DFT results

Within LAK on r2SCAN geometries, a Zn atom (bonded to 4 O at 1.93 to 2.07 Å) in amorphous InGaZnO4 (defect-free, quenched sample 8) (remark: such values missed their lab check; a learned potential made the glass) is found to have a zinc-67 quadrupolar coupling C_Q of 18.8 MHz.